First-principles data

According to BEEF-vdW on rev-vdW-DF2 geometries, an ordered monolayer of the alkene C14H28 (C-H* + R-CH=CH2 → C-CH2CH2R*, R = dodecyl) on diamond(111), with one H on each top C atom (3.65 molecules per nm², 1 per cell) (remark: not checked against measurements) has a ΔE$_{rxn}$ per molecule (vs uncoated surface + gas, negative if favourable) of -0.65 eV.

According to LAK with a full core hole on r2SCAN geometries, an O atom (neighbours Ga at 1.85 Å (which has 4 O), Ga at 1.91 Å (5 O), Ga at 1.97 Å (4 O)) in amorphous In-Ga-O with In:Ga = 1:5 (defect-free, quenched sample 2, 1 eV broadening, energy scale calibrated to ZnO's measured peak) (remark: not checked against measurements; a learned potential made the glass) has an O K-edge peak absorption cross section (single peak) of 1.37 Mb.